Simulation summary

HSE06 on r2SCAN+rVV10 geometries predicts that ZnO:Na,In (16.7 and 16.7 cat%, respectively), layered hexagonal structure with the layers fixed flat (zero stress, one Zn32Na8In8O48 special quasirandom structure (SQS)) (remark: not checked against measurements) has a relative energy with respect to the wurtzite phase of 48.8 meV per formula unit.

r2SCAN+rVV10 gives rock salt GaN with Ca on 8.33% of the cation sites and Sn on 8.33% of the cation sites (stress-free, one quasi-random Ga40Ca4Sn4N48 cell) (remark: this method missed its lab check) a relative energy with respect to the wurtzite phase of 657.3 meV per formula unit.

r2SCAN+rVV10 gives layered hexagonal (held flat) Zn0.67Mg0.33O with Ga on 8.33% of the cation sites and compensating vacancies on 4.17% of the cation sites (stress-free, one quasi-random Zn26Mg16Ga4O48 cell) (remark: not checked against measurements) a relative energy with respect to the wurtzite phase of 4.5 meV per formula unit.

r2SCAN meta-GGA predicts that GaN:Ca,Sn (16.7 and 16.7 cat%, respectively), layered hexagonal structure with the layers fixed flat (zero stress, one Ga32Ca8Sn8N48 special quasirandom structure (SQS)) (remark: not checked against measurements) has a relative energy with respect to the wurtzite phase of 325.9 meV per formula unit.